Calculations on MgLiVO4 (space group Cmcm) (pressure: 10 GPa) with PET-OMAD-S+D3(BJ) (machine-learned potential) yield a lowest zone-center optical phonon frequency (negative if imaginary) of 94.47 1/cm.

Calculations on Al2CO (space group I-42d) with mBEEF yield a directionally averaged hole effective mass (harmonic mean) of 1.349 mₑ.

With PET-OMat-S (machine-learned potential), we obtain for In3GaAlN5 (space group R3m) a GH of 66.72 GPa, a Hill-averaged Young's modulus of 172.1 GPa, a C11 of 234.7 GPa, a C12 of 85.66 GPa, a C13 of 73.21 GPa and a C33 of 295.1 GPa.

With WC, we obtain for In2TiF6 (space group C2/m) (remark: doubtful: it includes the strain energy of another functional's geometry) a formation energy of -2.6 eV per atom.

Calculations on YScCTe (space group P-6m2) (cell parameters taken from YScCSe) with r²SCAN yield a phonon-limited in-plane resistivity ρab at 300 K of 28.52 uOhm cm, an EPC constant λ of 0.168 and an electronic mean free path at T = 300 K of 14.19 nm.

Calculations on CuPb2As3 (space group Cc) (+3% (010) biaxial strain) with HSE yield a DOS within ~0.4 eV of EF of 0.149 states/eV per atom and an average in-plane normal stress (+ tensile, − compressive) of 2.861 GPa.

Calculations on Y4ZrNbZn6 (space group C2/m) with HSE yield a volume of 21 Å3/atom.

Calculations on EuZn3In (space group I4mm) with GGA-PBEsol yield a volume of 20 Å3/atom.

Calculations on CsScS2 (space group P63/mmc) with LDA yield a conduction-band effective mass of 0.48 mₑ.

Calculations on In4AlAs2Sb3 (space group Imm2) with PET-OMAD-S (machine-learned potential) yield an elastic-constant Debye temperature TD of 211.6 K.

Calculations on Lu2NiZnSi2 (space group Pmm2) with r2SCAN+rVV10 yield a volume of 17 Å3/atom.

Calculations on BaCaCdSb2 (space group Cmc21) with GGA-PBEsol yield a GH of 23.87 GPa, a Hill-averaged Young's modulus of 59.24 GPa, a νH of 0.241, a longitudinal wave velocity of the polycrystalline aggregate of 3.552 km/s and a shear sound speed (polycrystalline) of 2.075 km/s.